Q: What does HSE give for a Si dangling bond (backed by three O) near the interface of SiO2 on Si(001) under 1.5% biaxial compression (within non-crystalline SiO2, 3.3 Å from interface no. 2) (remark: one site in one model; one charge is only metastable; this method missed its lab check)?
A: The transition level above valence band of Si (+1/0) is -0.01 eV, the transition level below conduction band of Si (+1/0) is 0.96 eV, the transition level above valence band of amorphous SiO2 (+1/0) is 3.98 eV, the transition level below conduction band of amorphous SiO2 (+1/0) is 3.49 eV, the transition level above valence band of Si (0/-1) is 1.40 eV and the transition level below conduction band of Si (0/-1) is -0.45 eV.

Task: estimate the r²SCAN result for an O vacancy near the interface in HfO2/SiO2/Si(001) (2.1 Å into the amorphous SiO2 from interface 2, the first interface of SiO2 with HfO2, at a site bonded to 2 Si) (remark: one site in one model; one charge is only metastable; includes a wider rearrangement of the stack; not converged with the cell's size; the same calculation in HSE06 missed its lab check).
Answer: transition level above valence band of Si (+2/+1) -0.06 eV and transition level above valence band of Si (+1/0) -0.93 eV